Simulation summary

When O on N's site next to Si on Al's site in wurtzite AlN (space group P63mc) (charge -1, spin 1/2, about Cs symmetry, nucleus: Al with 4 N at 1.87 to 1.91 Å, 5.13 Å from the atom with the most spin, mean of 2 alike) is calculated with DFT-HSE06 (remark: the isotropic part lacks core polarization), the ²⁷Al principal hyperfine constant Aii (smallest in magnitude) is 18.6 MHz, the intermediate-magnitude principal value of the ²⁷Al hyperfine tensor is 18.7 MHz and the principal ²⁷Al hyperfine coupling of largest magnitude is 21.3 MHz.